DFT results

At the r²SCAN level, tetragonal (P42/nmc) ZrO2 with Y on 12.5% of the cation sites and compensating vacancies on 3.12% of the O sites, with the dopants filling adjacent cation planes in turn, normal to the polar phase's a axis (stress-free, Zr28Y4O62 cell) shows a shortest cell edge in the pseudocubic setting of 5.123 angstrom, a bpc (apc ≤ bpc ≤ cpc) of 5.151 angstrom and a longest cell edge in the pseudocubic setting of 5.196 angstrom.
According to r²SCAN-D4//ωB97X-D3(BJ), gaseous SiH3(NCO) (name: (isocyanato)silane) (remark: not checked against measurements) has a first vertical ionization energy of 10.73 eV and an IE_ad of 10.53 eV.
At the ωB97M-V//ωB97X-D3(BJ) level, the gas-phase electron-impact dissociative ionization e + RuH₂Cl → RuHCl⁺ + H + 2e (remark: not checked against measurements; a species has a lower, rearranged form) shows a minimum energy thermochemically required for the reaction at 0 K of 11.04 eV.
According to transition-state theory on HSE06-D3(BJ)//r²SCAN+rVV10, the ligand transfer F* + BCl3 → Cl* + BFCl2, which hands Cl to a top Ga atom (originally bonded to 5 F) on GaF3(01-12) at its fivefold site (2.01 nm² cell) (remark: r2SCAN+rVV10 missed its lab check on barriers; a lower path may exist; the products lie above the transition state; the saddle may be that of another motion) has a log10 of the kinetic constant in s⁻¹ for the adsorbed molecule passing over the barrier at 150 °C of 10.6, a log10 of the kinetic constant in s⁻¹ for the adsorbed molecule passing over the barrier at 250 °C of 11.1 and a log10 of the kinetic constant in s⁻¹ for the adsorbed molecule passing over the barrier at 350 °C of 11.4.
At the HSE06 on r²SCAN geometries level, an O atom (neighbours Ga at 1.93 Å (which has 4 O), Zn at 1.97 Å (4 O), Zn at 2.01 Å (4 O), In at 2.33 Å (4 O); 3.27 Å from the defect) at an O vacancy holding one H (charge 0; as H on metal; the missing O was bonded to 1 In, 1 Ga and 1 Zn; nearest metals Ga at 1.9 Å, Zn at 2.3 Å, In at 2.3 Å, Zn at 2.7 Å and In at 3.2 Å) in low-density a-InGaZnO₄ (ρ = 5.24 g/cm³) (remark: a learned potential made the glass; it may ionize in a larger cell; this form is never the stable one in HSE06) shows a spin-up minus spin-down s-electron count in the atomic PAW sphere of 0.014 electrons and a np↑ − np↓ within the atomic PAW sphere of 0.064 electrons.
According to transition-state theory on optB88-vdW//r²SCAN+rVV10, the reaction O-H* + WF6 → O-WF5* + HF on amorphous HfO₂ film surface with an areal OH density of 6.7/nm² (1.19 nm² cell, gas at 10 Pa) (remark: r2SCAN+rVV10 missed its lab check on sticking probabilities; a higher saddle may lie on the way; a lower path may exist; includes a rearrangement of the surface; one patch of a glass that a learned potential made) has an Arrhenius activation energy of the reaction from the adsorbed state at 250 °C of 0.99 eV and a log10(k/s⁻¹) from the adsorbed state at 250 °C of 3.3.
At the RPBE//r²SCAN+rVV10 level, the reaction CCTBA → CO* + C11H10Co2O5* (dissociative adsorption) on bare α-Al2O3(0001) (1.37 nm² cell) (remark: r2SCAN+rVV10 missed its lab check on barriers; a lower path may exist) shows a transition-state energy relative to the separated reactants of 2.26 eV and an energy barrier of the reverse step of -0.27 eV.
At the optB88-vdW//rev-vdW-DF2 level, the reaction Ni(acac)2* → Ni(acac)* + acac* on Ni/Si-terminated NiSi(111) (acac: acetylacetonate) (remark: this method puts whole depositions too far uphill; an adsorbed state has a lower form, perhaps behind a barrier) shows a surface reaction energy ΔE, each adsorbate in its own cell of -2.44 eV.
At the transition-state theory on optB88-vdW//r²SCAN+rVV10 level, (cyclopentadienyl)tris(dimethylamido)hafnium adsorbed on a full inhibitor layer of trimethylamine (bound by NMe3 → C3H8N* + ½ H2; 3.2 per nm²), less one molecule per cell, on bare Ru(0001) surface (1.57 nm² cell, gas at 10 Pa) (remark: not checked against measurements; with estimated vibrations) shows a common logarithm of the fraction of sites occupied by the intact molecule at equilibrium at 250 °C, disregarding reactions of -4.7.
At the RPBE on r²SCAN geometries level, substitutional B on the Ru site in amorphous Ru₅₀Ta₅₀ (mean over sites) (remark: not checked against measurements; a learned potential made the glass; some hops differ from the host atom's; only 2 sites gave a value; sites were chosen for an easy hop of the host's atom) shows an energy gained on bringing a Ru vacancy from far away to a neighbouring site of 0.21 eV.
At the ωB97M-V//ωB97X-D3(BJ) level, the gas-phase DEA pathway from BH(NH₂)₂ to the fragment anion NH₂⁻ and its neutral counterpart BH(NH₂) (remark: not checked against measurements) shows a minimum energy thermochemically required for the reaction at 0 K of 4.91 eV.
At the PBE0-D3(BJ) on r²SCAN+rVV10 geometries level, the reaction Si-O + HF → Si-F + H-O of one molecule with one Si-O bond in a-SiO₂ with a low mass density (at one 1.63 Å bond picked for a low product, with the attacked Si bonded to 4 O, and the leaving O to 2 Si at an angle of 160° to the bond) (remark: the same calculation in r2SCAN+rVV10 missed its lab check on reaction energies; the glass is a bond-switching model) shows a reaction energy relative to the gas-phase molecule and the pristine glass (negative = exothermic) of -0.79 eV.
At the HISS + one-dimensional multiphonon theory with HSE06 coupling level, interstitial F in wurtzite GaN [P63mc] (net spin 1 μB at charge 0 and 0 μB at charge -1) (remark: one charge is never the lowest (negative U); such values missed their lab check badly, and real capture can be far faster) shows an electron-capture cross section of the 0 charge state at 300 K, direct multiphonon process of 1.4e-20 cm².
According to r²SCAN+rVV10, a nonpolar o-phase (Pbcn) Hf₀.₅Zr₀.₅O₂ (011) film with 12 layers of metal ions and vacuum on both sides (indexed on a 4.9 × 5.7 × 5.2 Å cell, Hf and Zr in alternate planes, bare) (remark: not checked against measurements) has a diagonal component of the surface stress tensor along the 4.95 Å cell edge (tension positive) of -2.42 N/m, a surface stress σs perpendicular to the 4.95 Å cell vector (negative if compressive) of -0.80 N/m and a magnitude of the shear component of the surface stress along the 4.95 Å axis of 0.08 N/m.
According to r²SCAN+rVV10, pseudomorphic Pd/ML-MoS₂, where ML denotes a single layer of MoS₂ (1 monolayer) has a work function of 4.87 eV, a nearest-neighbour distance between first-layer atoms and substrate S atoms of 2.42 angstrom, a q_Bader per atom (first layer) of 0.09 e, an unsigned Hirshfeld spin moment per atom in the outermost layer of 0.00 Bohr magnetons and a top-layer d-band center, εd − EF of -2.12 eV.
At the ωB97X-D3(BJ) level, gaseous SnI3⁺ (singlet, cation of: tin triiodide) shows a stockholder (Hirshfeld) charge on Sn of 0.52 e and a net charge on each I atom from Hirshfeld population analysis of 0.16 e.